crystal & symmetry & case & theory & remark & result \\
\hline
3C-SiC & - & interstitial lithium, defect charge +1, carrier-phonon scattering not included & HSE06 (partly with r2SCAN force constants) + T-matrix and Boltzmann transport & the same calculation in r2SCAN missed its lab check on dopants that give free carriers; the defect's scattering is probably a little low; may not be converged in the phonon mesh & concentration of defects at which the phonon thermal conductivity at room temperature falls by 10% 2.9e+19 cm^-3; concentration of defects at which the phonon thermal conductivity at room temperature falls by 50% 6.3e+20 cm^-3 \\
bare TiN(100) & - & MoOCl4 adsorbed, 1.16 nm² cell & r2SCAN+rVV10 & not checked against measurements; the adsorbed molecule has a nearly broken bond & molecular adsorption energy, E(surface + molecule) − E(surface) − E(molecule) -6.12 eV \\
amorphous In-Zn oxide (In:Zn = 1:3) & - & O atom (bonded to 4 Zn; 2.49 Å from the defect) at an O vacancy holding one H (charge +1; as H on metal; the missing O was bonded to 1 In and 3 Zn; nearest metals Zn at 1.9 Å, In at 2.1 Å, Zn at 2.3 Å, Zn at 2.8 Å and Zn at 3.2 Å) & r2SCAN meta-GGA & not checked against measurements; a learned potential made the glass; without the cell's charged background, about 0.2 eV higher per unit of positive charge; with the core hole its sign may differ & O 1s XPS binding energy shift (initial-state approximation) referenced to the mean of all O sites in the defect-free film 0.33 eV; O 1s binding energy shift without final-state effects, relative to the same atom in the absence of the defect 0.48 eV \\
Au_2 cluster supported on a MoS$_{2}$ monolayer & - & unreacted with the surface & GGA-PBEsol & the same calculation in r2SCAN+rVV10 missed its lab check & energy of the heaped or upright form less the flat-lying form -0.37 eV \\
gas-phase abstraction reaction of NbCl$_{5}$ with CH$_{3}$ to give NbCl$_{4}$ and CH$_{3}$Cl & - & - & PBE0-D3(BJ)//ωB97X-D3(BJ) & the same calculation in ωB97M-V missed its lab check on activation energies & activation enthalpy ΔH‡ at 298 K for the doublet pathway from isolated reactants 6.5 kJ/mol \\
diamond (C) & - & pair made of the carbon self-interstitial and the carbon self-interstitial, charge -1, spin 1/2, about C1 symmetry, nucleus: C with 3 C at 1.36 to 1.43 Å, part of the defect, 2.21 Å from the atom with the most spin & DD-PBE0 on HSE06 geometries & - & A$_{iso}$(¹³C) 153 MHz; ¹³C anisotropic hyperfine parameter b (A∥ = a + 2b) 30.7 MHz; net spin within the atom's Voronoi cell 0.263 electrons \\
dissociative (e,2e) reaction of gas-phase VOBr$_{3}$ leading to neutral VOBr$_{2}$ and the Br⁺ ion & - & - & CCSD(T)//ωB97X-D3(BJ) & not checked against measurements; some of this molecule's thresholds have a large triples correction & 0 K thermochemical threshold energy 14.55 eV \\
tetragonal (P42/nmc) Hf0.5Zr0.5O2 with Ge on 3.12% of the cation sites & - & stress-free, one quasi-random Zr16Hf15GeO64 cell & r2SCAN+rVV10 & - & effective CN of Ge 4.0; average bond distance of Ge to its bonded neighbors 1.792 angstrom; effective CN of Hf 6.5; average bond distance of Hf to its bonded neighbors 2.134 angstrom; effective CN of Zr 6.7; average bond distance of Zr to its bonded neighbors 2.151 angstrom \\
rutile GeO$_{2}$ & - & substitutional gallium on the germanium site, lowest-energy configuration for each charge state & DD-r2SCAN & not checked against measurements & (0/-1) charge transition level above the VBM 0.87 eV; dε(0/-1)/dP, referenced to the VBM -6 meV/GPa; pressure coefficient of E$_{C}$ − ε(0/-1) 58 meV/GPa \\
reaction H2* → 2 H* on Ni/Si-terminated NiSi(111) precovered with 10.4 Si per nm² & - & cell cross-section 1.16 nm^2 & RPBE//rev-vdW-DF2 & not checked against measurements & surface reaction energy ΔE, each adsorbate in its own cell -1.18 eV \\
zinc-blende InP & - & interstitial nitrogen & DD-RSH-CAM & a lower state may be missing; this method missed its lab check & (+1/0) charge transition level above the VBM 0.58 eV; (+1/0) charge transition level below the CBM 0.87 eV \\
one He atom on free-standing monolayer h-BN with a triangular nine-atom hole (six B and three N) whose 9 rim atoms each carry one H & - & - & r2SCAN+rVV10 & r2SCAN+rVV10 missed its lab check on the few such cases measured & permeation TS energy (gas-phase reference) 0.019 eV; physisorption energy (negative if bound) -0.014 eV; energy barrier E$_{b}$ for crossing the membrane from the physisorption well 0.033 eV \\
monoclinic ZrO$_{2}$ & - & substitutional copper on the zirconium site, charge +1, spin 1, about C1 symmetry, nucleus: O with 1 Cu at 1.84 Å and 2 Zr at 2.36 to 2.44 Å, with the most spin & DD-PBE0 on HSE06 geometries & a lower, rearranged state exists & isotropic hyperfine interaction with the oxygen-17 nucleus -28.8 MHz; ¹⁷O anisotropic HFCC A$_{aniso}$ (A∥ = A$_{iso}$ + 2A_aniso) -62.5 MHz; ¹⁷O quadrupolar coupling constant C$_{Q}$ -12.3 MHz; net spin within the atom's Voronoi cell 0.888 electrons \\
S at the Σ11 (113)[1$\bar{1}$0] symmetric tilt grain boundary of fcc Cu & - & A = 0.85 nm² per solute & r2SCAN meta-GGA & only its sign was checked against measurements & solute-induced change in the work of separation per solute atom in the Rice-Wang model, lowest-energy site on either fracture surface (negative = embrittling) -2.23 eV; work of separation with solute minus that without, per area (solute at the most stable site of either fracture surface) -0.42 J/m^2 \\
amorphous SiOₓ with x = 1.5 (modelled as Si44O66) & - & one H2O molecule, at one cell's lowest site, centred 2.78 Å from the nearest atom of the undisturbed glass, closest contact H to O 2.02 Å, at rest & r2SCAN+rVV10 & the glass is a bond-switching model & 7th highest guest harmonic frequency in the frozen-host approximation 200 cm-1; 8th highest guest harmonic frequency in the frozen-host approximation 120 cm-1; 9th highest guest harmonic frequency in the frozen-host approximation 100 cm-1 \\
P42/nmc tetragonal ZrO$_{2}$ containing 12.5% yttrium and 12.5% niobium on the metal sites & - & zero pressure, one Zr$_{24}$Y$_{4}$Nb$_{4}$O$_{64}$ SQS & r2SCAN meta-GGA & the same calculation in r2SCAN+rVV10 missed its lab check & total energy relative to the ferroelectric orthorhombic phase (Pca21) -21.1 meV per formula unit \\
diamond cubic Si & Fd$\bar{3}$m & diffusion of the In$_{Si}$-Vac$_{Si}$ complex, path: the lowest for long-range travel, charge 0 & r2SCAN meta-GGA & this method missed its lab check & lowest eigenvalue of the saddle-point elastic dipole tensor relative to the orientation-averaged ground state (positive for lattice expansion) -9.5 eV; intermediate principal value of the saddle-point elastic dipole tensor relative to the orientation-averaged ground state (positive = expansive) -1.8 eV; ΔP$_{max}$, largest principal elastic dipole of the transition state after subtracting the orientation-averaged ground-state dipole (positive for dilatation of the crystal) 11.8 eV \\
bare Rh(111) & - & C atom (in C4MoO4; bonded to O and Mo, and to Rh of the surface) of reacted Mo(CO)6 (split into C4MoO4 (on Rh) and 2 × CO (on Rh)), coverage 1.01 per nm² & RPBE ΔSCF on r2SCAN+rVV10 geometries & its lab check passed, but had no case like this; other products may be lower & C 1s binding energy (referenced to the Fermi level, calibrated to one measured line) 285.02 eV \\
HCN(ads) on Al-terminated CuAl$_{2}$(001), θ phase & - & - & RPBE//rev-vdW-DF2 & the same calculation in rev-vdW-DF2 missed its lab check on binding energies; the surface itself rearranges & harmonic Gibbs free energy of adsorption at 10 Pa and 200 °C 0.15 eV; harmonic Gibbs free energy of adsorption at 10 Pa and 300 °C 0.41 eV; harmonic Gibbs free energy of adsorption at 10 Pa and 400 °C 0.67 eV \\
cyclo[C(CHCH$_{2}$)CHCHCHCHCH]* on Mo(111) & - & - & RPBE//rev-vdW-DF2 & the same calculation in rev-vdW-DF2 missed its lab check on binding energies & harmonic Gibbs free energy of adsorption at 10 Pa and 200 °C 0.23 eV; harmonic Gibbs free energy of adsorption at 10 Pa and 300 °C 0.54 eV; harmonic Gibbs free energy of adsorption at 10 Pa and 400 °C 0.84 eV \\
amorphous indium gallium zinc oxide with an atomic ratio of In:Ga:Zn = 2:1:1 & - & O atom (bonded to 4 In at 2.13 to 2.38 Å), quenched sample no. 7, free of defects & r2SCAN meta-GGA & such values missed their lab check; a learned potential made the glass; the sign means little, as η is near 1 & ¹⁷O quadrupolar coupling constant C_Q 0.87 MHz; η$_{Q}$ 0.91 \\
cubic BAs & F$\bar{4}$3m & substitutional iron on the boron site, charge-neutral, 1 unpaired spin & HSE06 hybrid DFT & rough, as its spin state depends on the k-points & Fe–As distance to the 4 nearest As neighbors 2.23 angstrom; Fe–As stretching force constant for the 4 nearest As neighbors 12.0 eV/Å² \\
the reaction SiI3N(CH3)2* → N(CH3)2* + SiI3* on Si-terminated TiSi(210) (axes b < c < a) & - & - & optB88-vdW//rev-vdW-DF2 & not checked against measurements; an adsorbate has partly split & surface reaction energy ΔE, each adsorbate in its own cell -1.17 eV \\
(010)-oriented α-phase MoO$_{3}$ (initially adsorbate-free) with 2 F substituted per O removed, at 10.8 O removed per nm² & - & 1.29 nm^2 surface supercell & RPBE//r2SCAN+rVV10 & a rebuilt layer, which a real surface needn't reach; the slab may be too thin & shift of the vacuum level from the unmodified surface, relative to the potential deep in the slab -1.38 eV \\